Simulation summary

| crystal | case | theory | remark | encounter complex energy relative to the infinitely separated molecule and glass [eV] |
|---|---|---|---|---|
| Y₂Si₂O₇ glass | reaction Si-O + NH3 → Si-NH2 + H-O of one molecule with one Si-O bond, attack on Si bonded to 4 O, cleaving one typical 1.67 Å bond to O that bridges 2 Si at 123° | r2SCAN+rVV10 | not checked against measurements; a learned potential made the glass; other bonds change too; the search is unsure in glasses with a metal | 2.06 |